Calculated properties

a-InGaO (In:Ga = 3:1), In atom (bonded to 5 O; to 6 O without the defect; 2.23 Å from the defect) at an O vacancy (charge 0; the missing O was bonded to 3 In; nearest metals In at 1.6 Å, In at 2.2 Å, In at 2.6 Å, In at 2.8 Å and Ga at 3.0 Å) by LAK on r2SCAN geometries (remark: such values missed their lab check, which had only other elements; a learned potential made the glass) => C_Q (e²qQ/h) of ¹¹⁵In -99 MHz
amorphous In-Zn oxide (In:Zn = 2:1), In atom (bonded to 5 O at 2.05 to 2.32 Å), defect-free, quenched sample 4 by r²SCAN (remark: such values missed their lab check, which had only other elements; a learned potential made the glass) => C_Q (e²qQ/h) of ¹¹⁵In 321 MHz, electric field gradient asymmetry parameter 0.68
amorphous In-Ga-Zn oxide (In:Ga:Zn = 3:2:1), In atom (bonded to 5 O at 2.09 to 2.21 Å), defect-free, quenched sample 8 by HSE06 on r2SCAN geometries (remark: such values missed their lab check, which had only other elements; a learned potential made the glass) => C_Q (e²qQ/h) of ¹¹⁵In -134 MHz
non-crystalline In–Ga–Zn oxide with [In]:[Ga]:[Zn] = 3:1:1, In atom (bonded to 4 O and 1 H; to 4 O without the defect; 1.76 Å from the defect) at interstitial H (charge -1; as H on metal; nearest metals Zn at 1.7 Å, In at 1.8 Å, Zn at 2.8 Å, Ga at 3.1 Å and In at 3.2 Å) by LAK on r2SCAN geometries (remark: such values missed their lab check, which had only other elements; a learned potential made the glass; usually not the lowest form at this charge) => C_Q (e²qQ/h) of ¹¹⁵In -376 MHz
a-InGaO (In:Ga = 2:1), In atom (bonded to 6 O; 3.60 Å from the defect) at an O vacancy with one H 4.3 Å away (charge -1; as H on metal; the missing O was bonded to 2 In and 1 Ga; the metals nearest to the vacant site are In at 1.8 Å, In at 2.0 Å, In at 2.2 Å, In at 2.3 Å and In at 3.8 Å) by HSE06 on r2SCAN geometries (remark: such values missed their lab check, which had only other elements; a learned potential made the glass; it may ionize in a larger cell; metals trap two of the electrons, and in HSE06 such forms are almost never as stable as charge +1) => C_Q (e²qQ/h) of ¹¹⁵In -47 MHz
non-crystalline In–Ga–Zn oxide with [In]:[Ga]:[Zn] = 2:1:1, In atom (with a share of the trapped electrons; neighbours O at 2.10, 2.10, 2.21, 2.32 and 2.33 Å; nearest metal In at 2.89 Å; 2.29 Å from the defect) at an O vacancy (charge 0; the missing O was bonded to 3 In and 1 Zn; nearest metals In at 1.8 Å, Zn at 2.1 Å, In at 2.3 Å, In at 2.3 Å and Ga at 3.3 Å) by HSE06 on r2SCAN geometries (remark: such values missed their lab check, which had only other elements; a learned potential made the glass) => C_Q (e²qQ/h) of ¹¹⁵In 205 MHz, electric field gradient asymmetry parameter 0.74
non-crystalline In–Ga–Zn oxide with [In]:[Ga]:[Zn] = 2:3:1, In atom (bonded to 6 O; 3.87 Å from the defect) (the lower in coupling of 2 such) at an O vacancy with one H 5.5 Å away (charge +1; as H on metal; the missing O was bonded to 1 In and 2 Ga; the metals nearest to the vacant site are Ga at 1.8 Å, Ga at 2.1 Å, In at 2.3 Å, Ga at 2.8 Å and Ga at 3.3 Å) by LAK on r2SCAN geometries (remark: such values missed their lab check, which had only other elements; a learned potential made the glass) => C_Q (e²qQ/h) of ¹¹⁵In -378 MHz
amorphous In-Zn oxide (In:Zn = 5:1), In atom (with a share of the trapped electrons; neighbours O at 2.15, 2.31 and 2.47 Å; nearest metal In at 2.91 Å; 2.2 Å from the defect) at an O vacancy holding one H (charge -1; as H on metal; the missing O was bonded to 4 In; nearest metals In at 2.0 Å, In at 2.2 Å, In at 2.3 Å, In at 2.4 Å and Zn at 3.3 Å) by LAK on r2SCAN geometries (remark: such values missed their lab check, which had only other elements; a learned potential made the glass; it may ionize in a larger cell; metals trap two of the electrons, and in HSE06 such forms are almost never as stable as charge +1) => C_Q (e²qQ/h) of ¹¹⁵In -363 MHz, electric field gradient asymmetry parameter 0.52
amorphous InGaZnO4 quenched at 3 K/ps, In atom (bonded to 6 O; 2.77 Å from the defect) at interstitial H (charge +1; as a hydroxyl; nearest metals Ga at 2.3 Å, Ga at 2.6 Å, In at 2.8 Å, Zn at 2.9 Å and In at 3.0 Å) by HSE06 on r2SCAN geometries (remark: such values missed their lab check, which had only other elements; a learned potential made the glass; includes a lasting rearrangement of the glass) => C_Q (e²qQ/h) of ¹¹⁵In -208 MHz
a-InGaO (In:Ga = 1:5), In atom (with a share of the trapped electrons; neighbours O at 2.12, 2.17, 2.29 and 2.48 Å; nearest metal Ga at 2.58 Å; 2.09 Å from the defect) at an O vacancy holding one H (charge -1; as H on metal; the missing O was bonded to 1 In and 2 Ga; nearest metals Ga at 1.8 Å, In at 2.1 Å, Ga at 2.1 Å, Ga at 3.4 Å and Ga at 3.6 Å) by LAK on r2SCAN geometries (remark: such values missed their lab check, which had only other elements; a learned potential made the glass; metals trap two of the electrons, and in HSE06 such forms are almost never as stable as charge +1; the sign means little, as η is near 1) => C_Q (e²qQ/h) of ¹¹⁵In -310 MHz, electric field gradient asymmetry parameter 0.90
non-crystalline In–Ga–Zn oxide with [In]:[Ga]:[Zn] = 4:1:1, In atom (bonded to 5 O at 2.10 to 2.21 Å), undefected host, quenched structure no. 5 by r²SCAN (remark: such values missed their lab check, which had only other elements; a learned potential made the glass) => C_Q (e²qQ/h) of ¹¹⁵In 166 MHz, electric field gradient asymmetry parameter 0.49
amorphous In-Ga oxide (In:Ga = 1:1), In atom (bonded to 5 O at 2.06 to 2.24 Å), defect-free, quenched sample 5 by r²SCAN (remark: such values missed their lab check, which had only other elements; a learned potential made the glass) => C_Q (e²qQ/h) of ¹¹⁵In 226 MHz, electric field gradient asymmetry parameter 0.44